First-principles data

| formula | space group | experiment | functional | remark | formation enthalpy [eV/atom] |
|---|---|---|---|---|---|
| KHoCrO₄ | P2₁2₁2₁ | - | PBE+U | - | -2.69 |
| Ta₂NbWC₄ | R3m | - | PET-MAD-S 1.6 (machine-learned potential) | - | -0.49 |
| Nb₃AlC₂ | P6₃/mmc | - | r²SCAN | - | -0.69 |
| lead zirconate titanate 50/50 (Pb₂ZrTiO₆) | Fm-3m | - | r²SCAN | doubtful: it includes the strain energy of another functional's geometry | -2.64 |
| Ta3Nb2Ru5 | P4/mmm | - | GGA-PBEsol | - | -0.25 |
| InAl₄AsSb₄ | R3m | - | rVV10 | doubtful: it includes the strain energy of another functional's geometry | -0.19 |
| AgSbOTe | P3m1 | - | PBE+D3(BJ) | doubtful: it includes the strain energy of another functional's geometry | -0.05 |
| Li₂TaNbSe₆ | R3 | - | GGA-PBE | doubtful: it includes the strain energy of another functional's geometry | -0.82 |
| aluminum orthotantalate (AlTaO₄) | Cmmm | - | r2SCAN+rVV10 | doubtful: it includes the strain energy of another functional's geometry | -3.25 |
| ScNbB₂ | Pmc2₁ | - | GGA-PBEsol | - | -0.65 |
| ZrTi₃Si₄ | Pm | - | PBE+rVV10L | doubtful: it includes the strain energy of another functional's geometry | -0.82 |
| dilithium chromate (Li₂CrO₄) | Cmcm | Li2CrO4 (R-3): formation enthalpy = -331.9 kcal/mol (298 K) | r²SCAN | - | -2.09 |